- RuSi (ruthenium monosilicide) in Pm3̄m, no. 221, Siᵢ: RPBE (remark: the same calculation in r2SCAN missed its lab check on diffusion in compounds; a lower path may exist) migration energy barrier 0.26 eV, activation energy for diffusion (formation + migration), stoichiometric crystal at 300 °C 5.94 eV
- cubic diamond (carbon), Bᵢ migration, path: the lowest for long-range travel, charge -1: HSE06 migration energy barrier 4.06 eV
- Al₃Hf in I4/mmm, no. 139, Al–vacancy pair on the Hf sublattice, Al3Ti-type structure: r2SCAN (remark: this method missed its lab check on diffusion in compounds; its lowest form is 2 × Hf vacancy plus Al interstitial) basal-plane migration energy 3.12 eV, basal-plane diffusion activation energy Q, E_f + Em, stoichiometric composition at 300 °C 7.31 eV, migration energy in the basal plane, referenced to the lowest-energy metastable state on the migration path 2.80 eV, activation energy for migration along [001] 4.78 eV, activation enthalpy for diffusion parallel to c, ΔHf + ΔHm, at stoichiometry and 300 °C 8.97 eV, migration barrier along the c axis relative to the lowest metastable state on the path 4.46 eV
- Pt₂Si (diplatinum silicide) in I4/mmm, no. 139, V_Pt–V_Si complex: PBEsol (remark: the same calculation in r2SCAN missed its lab check on diffusion in compounds; a lower path may exist) activation energy for migration along [001] 1.24 eV, activation enthalpy for diffusion parallel to c, ΔHf + ΔHm, at stoichiometry and 300 °C 3.84 eV, migration barrier along the c axis relative to the lowest metastable state on the path 1.02 eV
- RuTi in Pm3̄m, no. 221, vacancy-assisted Co migration, on the Ti sublattice, in a pair with one Ti vacancy: PBEsol on r²SCAN geometries (remark: not checked against measurements; an upper bound; activation energies built on it missed their lab check) barrier to long-range 3D migration 2.75 eV, highest transition-state energy among the impurity hops, referenced to the ground-state impurity–vacancy complex 2.46 eV
- RuAl (ruthenium aluminide) in Pm3̄m, no. 221, vacancy-assisted Mg migration, on the Ru sublattice, in a pair with one Ru vacancy: RPBE on r²SCAN geometries (remark: not checked against measurements; an upper bound; activation energies built on it missed their lab check) barrier to long-range 3D migration 2.15 eV, highest transition-state energy among the impurity hops, referenced to the ground-state impurity–vacancy complex 1.51 eV
- NiSi2 in Fm-3m, Ni-Si divacancy: r2SCAN (remark: this method missed its lab check on diffusion in compounds) migration energy barrier 1.78 eV, transition-state energy referenced to the unreconstructed defect 1.78 eV
- ZrN (zirconium mononitride) in Fm3̄m, no. 225, Znᵢ migration: r2SCAN (remark: not checked against measurements) barrier to long-range 3D migration 2.06 eV, dissolution energy of Zn at the rate-limiting saddle point (reference: bulk zinc) 9.98 eV, energy of the true interstitial relative to the lowest-energy configuration, in which it occupies a host site 0.92 eV, interstitial migration energy Em along a path that never takes a substitutional site 1.14 eV
- Ti3SiC2 in P63/mmc, Ru migration by the vacancy mechanism, on Si's site, paired with a vacancy of Si: r2SCAN (remark: not checked against measurements; a lower path may be missing; activation energies built on it missed their lab check) migration barrier within the (001) plane 0.76 eV, highest transition-state energy among the impurity hops, referenced to the ground-state impurity–vacancy complex 0.63 eV
- Al adatom on the terminating Al layer of I4/mmm-phase Al₄Ca(101), without reconstruction, thermodynamically most stable termination: RPBE (remark: the same calculation in r2SCAN missed its lab check on pure metals' adatoms; this ideal face wouldn't be stable in equilibrium) migration energy Em for motion along [010] 0.48 eV, migration barrier along [010] relative to the lowest metastable state on the path 0.45 eV, diffusion barrier Em perpendicular to [010] 0.88 eV
- diffusion of the Al self-interstitial along the metastable form of the coincidence interface of Al-terminated θ-CuAl2(001) with Ta-terminated WC-type TaN(0001), 3:15 coincidence cell, rotation angle 15°, TaN strained by 0.1% and -3.7%: PBEsol (remark: the same calculation in r2SCAN missed its lab check; an idealized interface; the defect's lowest form includes an antisite, and might come apart; the clean interface may be only metastable) ΔEm ([010]) 1.20 eV, ΔEm ([1̄00]) 1.20 eV, lowest-direction migration energy relative to bulk 0.32 eV, migration barrier in the easiest direction minus the bulk's, plus the segregation energy -1.45 eV
- Al₂Ca in Fd3̄m, no. 227, V_Al–V_Ca complex: RPBE (remark: the same calculation in r2SCAN missed its lab check on diffusion in compounds) migration energy barrier 0.71 eV, activation energy for diffusion (formation + migration), stoichiometric crystal at 300 °C 3.04 eV
- Al₈Mo₃ in C2/m, no. 12, Va_Al, lattice parameter β = 101 deg: r2SCAN (remark: this method missed its lab check on diffusion in compounds) Em (∥ a) 1.15 eV, diffusion activation energy Q along the a axis, defect formation plus migration, stoichiometric composition at 300 °C 3.28 eV, migration energy along the b axis 0.77 eV, E_f + Em for diffusion along [010], stoichiometric crystal at 300 °C 2.90 eV, Em (∥ b) from the lowest metastable minimum on the path 0.66 eV
- adatom of aluminum on the Al-terminated (111) facet of OsAl in the CsCl structure, without reconstruction, thermodynamically most stable termination: r2SCAN (remark: this method missed its lab check on pure metals' adatoms; this ideal face wouldn't be stable in equilibrium; uses lower magnetic states in which it wasn't relaxed) migration energy barrier 0.98 eV
- fcc iridium in Fm3̄m, no. 225, vacancy-assisted diffusion of substitutional Ru on Ir sites, path: the lowest for long-range travel: r2SCAN migration energy barrier 2.71 eV
- fluorite-type CoSi2 in Fm-3m, Ge migration by the vacancy mechanism, path: the lowest for long-range travel, on Si's site, paired with a vacancy of Si: RPBE (remark: not checked against measurements) migration energy barrier 1.61 eV
- MoSi₂ (molybdenum disilicide) in I4/mmm, no. 139, vacancy-assisted Ni migration, on the Si sublattice, in a pair with one Si vacancy: optB86b-vdW on r²SCAN geometries (remark: not checked against measurements; activation energies built on it missed their lab check) migration barrier within the (001) plane 0.24 eV, upper bound on the 3D migration barrier 1.97 eV, highest transition-state energy among the impurity hops, referenced to the ground-state impurity–vacancy complex 0.16 eV
- Ti₂CN in I4₁/amd, no. 141, Coᵢ migration, ordered alloy: HSE06 on r²SCAN geometries (remark: not checked against measurements; a hybrid on so coarse a k-mesh is unreliable in a metal) migration barrier Em (∥ [100]) 0.95 eV
- 4H-silicon carbide, Pᵢ migration, path: the lowest for long-range travel within one plane, charge -1: HSE06 (remark: not checked against measurements) migration energy barrier 1.31 eV
- orthorhombic nickel monosilicide in Pnma, no. 62, Fᵢ migration, path: the lowest for long-range travel along one line: PBEsol (remark: not checked against measurements) migration energy barrier 0.46 eV
- Nb₂N (diniobium nitride) in P3̄1m, no. 162, vacancy-assisted Ru migration, on the Nb sublattice, in a pair with one Nb vacancy: PBEsol on r²SCAN geometries (remark: not checked against measurements; a structure wasn't relaxed in its final electronic state; activation energies built on it missed their lab check) migration barrier within the (001) plane 3.20 eV, upper bound on the 3D migration barrier 3.73 eV, highest transition-state energy among the impurity hops, referenced to the ground-state impurity–vacancy complex 3.20 eV
- monoclinic hafnia in P2₁/c, no. 14, Brᵢ migration, path: the lowest for long-range travel within one plane, charge +1: PBEsol (remark: not checked against measurements) migration energy barrier 1.75 eV
- diffusion of the Ru self-interstitial along the coincidence interface of RuAl(110) with Ta-terminated WC-type TaN(0001), 6:10 coincidence cell, rotation angle 24.7°, TaN strained by 1.6% and -0.5%: PBEsol (remark: the same calculation in r2SCAN missed its lab check; an idealized interface) ΔEm ([001]) 1.22 eV, ΔEm ([11̄0]) 1.22 eV, lowest-direction migration energy relative to bulk 1.15 eV, migration barrier in the easiest direction minus the bulk's, plus the segregation energy -0.62 eV
- TiN in Fm-3m, Mo migration by the interstitial mechanism: r2SCAN (remark: not checked against measurements) barrier to long-range 3D migration 1.26 eV, dissolution energy of Mo at the rate-limiting saddle point (reference: bulk molybdenum) 12.00 eV
- Ti₅Si₃ (pentatitanium trisilicide) in P6₃/mcm, no. 193, Moᵢ migration: r2SCAN (remark: not checked against measurements; a lower, disordered structure isn't counted; a lower path may be missing) migration barrier Em (∥ [001]) 0.51 eV, dissolution energy of Mo at the rate-limiting saddle point (reference: bulk molybdenum) 3.32 eV, interstitial migration energy Em along a path that never takes a substitutional site 0.39 eV
- tetragonal rutile stannic oxide, vacancy-assisted diffusion of substitutional N on O sites, path: the lowest for long-range travel along one line, charge +1: HSE06 (remark: not checked against measurements) migration energy barrier 2.12 eV
- hcp titanium, Fᵢ migration, path: the lowest for long-range travel: r2SCAN migration energy barrier 1.45 eV
- monoclinic ZrO2 in P21/c, Ca migration by the interstitial mechanism, path: the lowest for long-range travel within one plane, charge +2: HSE06 (remark: not checked against measurements) migration energy barrier 2.12 eV
- β-silicon nitride, Auᵢ migration, path: the lowest for long-range travel along one line, charge -1: r2SCAN (remark: not checked against measurements) migration energy barrier 0.22 eV, activation volume for migration (positive when the barrier increases with pressure) -0.3 Å^3, strain derivative of the migration barrier for biaxial strain in the (001) plane (tensile positive) -9 meV/%, change in migration barrier per unit tensile strain, uniaxial stress along [100] -3 meV/%
- TiSi₂ (titanium disilicide) in Fddd, no. 70, vacancy-assisted Fe migration, substituting for Ti, as a complex with a vacant Ti site, axes ordered a < b < c: optB86b-vdW on r²SCAN geometries (remark: not checked against measurements; an upper bound; a lower path may be missing; activation energies built on it missed their lab check) migration barrier Em (∥ [11̄0]) 3.73 eV, upper-bound migration barrier for diffusion in the (001) plane 3.98 eV, upper bound on the 3D migration barrier 4.03 eV, highest transition-state energy among the impurity hops, referenced to the ground-state impurity–vacancy complex 3.57 eV
- monoclinic gallium(III) oxide, Liᵢ migration, path: the lowest for long-range travel along one line, charge +1: r2SCAN (remark: not checked against measurements) migration energy barrier 0.36 eV, activation volume for migration (positive when the barrier increases with pressure) 0.8 Å^3, strain derivative of the migration barrier for biaxial strain in the (001) plane (tensile positive) -34 meV/%, change in migration barrier per unit tensile strain, uniaxial stress along [100] -18 meV/%
- Ti₂N (dititanium nitride) in P4₂/mnm, no. 136, vacancy-assisted Au migration, on the Ti sublattice, in a pair with one Ti vacancy: optB86b-vdW on r²SCAN geometries (remark: not checked against measurements; activation energies built on it missed their lab check) migration barrier Em (∥ [001]) 2.36 eV, upper bound on the 3D migration barrier 2.68 eV, highest transition-state energy among the impurity hops, referenced to the ground-state impurity–vacancy complex 0.92 eV